With HSE06@PBE, we obtain for a sheet of SnSSe (space group No. 186) (1 layer thick) a calculated smallest direct gap of 2.099 eV.
Calculations on a sheet of InGaS2 (space group No. 160) (N = 4 layers) with PBE+D3(BJ) (remark: doubtful) yield an electron affinity of 5.35 eV.
Calculations on Ga_Te⁰ (next to 3 Ga) in InGa3Te2Se2 (space group No. 156) (pure-element reservoirs, 32-atom supercell) with r²SCAN+D3(BJ) yield a defect formation energy of 2.28 eV.
Calculations on O_N (site 3 of 3) in Ta2Nb3N5 (space group No. 187) (6.67% O substitution) with DFT (PBE) yield a lattice constant a of 2.957 Å, a lattice constant c of 14.47 Å, a mean distance from the doped site to its 6 nearest neighbours of 2.261 Å and a change in volume per atom of 0.142 %.
With AM05, we obtain for the Ag2CuAl2 (001) surface (space group No. 71) (20.4 Å thin film) a surface energy of 1.48 J/m2.
Calculations on W (space group Im-3m) with DFT (PBEsol) yield a density of states within about 0.2 eV of the Fermi level of 0.456 states/eV per atom and a mean Fermi velocity of 8.199 10⁵ m/s.
Calculations on P_As (next to 2 As, 2 Cr and 4 V) in VCrAs2 (space group No. 26) (12.5% P substitution) with r2SCAN meta-GGA yield a density of states within about 0.4 eV of the Fermi level of 0.729 states/eV per atom.
With DFT (PBEsol), we obtain for the ZrTiN2 (11-20) surface (space group No. 166) (4.7 Å thin film) a work function of 3.08 eV.